{"formula": "CdIn2S4", "sg": "Fd-3m", "xc": "r2SCAN", "conduction-band effective mass [m0]": 0.15, "experiment": "electron mass 0.17 m_e (Faraday effect)"}
{"formula": "Ba2PtAu3Sb4", "sg": "P-4m2", "xc": "r2SCAN+rVV10", "absorption cross section per unit volume of a small sphere in water from 400 to 700 nm [μm²/μm³]": 19, "absorption cross section per unit volume of a small sphere in water from 700 to 1350 nm [μm²/μm³]": 8.5}
{"formula": "BaO10Si3Y2", "sg": "P21/m", "xc": "r2SCAN", "elastic constant C44 [GPa]": 28.6, "elastic constant C55 [GPa]": 54.8, "elastic constant C66 [GPa]": 52.1, "elastic constant C15 [GPa]": -9.7, "elastic constant C25 [GPa]": 11.6, "elastic constant C35 [GPa]": -24.5}
{"formula": "Cl4CoLiNa", "sg": "C2", "xc": "HSE06", "largest unsigned sphere-projected magnetic moment among cobalt sites [μ_B]": 2.62}